{"compound": "Ru2SmSi2", "space_group": "Pnma", "method": "r2SCAN", "shear modulus μ [GPa]": 71, "modulus of elasticity in tension [GPa]": 186}
{"compound": "Al2GeO5", "space_group": "C2/c", "system": "(001) surface plane", "method": "r2SCAN", "surface energy σ [J/m2]": 1.63}
{"compound": "Be3TeSe2", "space_group": "Imm2", "method": "r²SCAN+rVV10", "mean atomic volume [Å³ per atom]": 18.8}
{"compound": "GaSbO4", "space_group": "P2_1/c", "lab value": "GaSbO4 (tetragonal, P42/mnm): density 6.57 g/cm³ (powder, from lattice parameters, X-ray density)", "method": "r²SCAN+rVV10", "density [g/cc]": 6.59, "E_compound − E_competing phases [meV atom⁻¹]": -103, "atomisation energy per atom [eV/atom]": 4.74}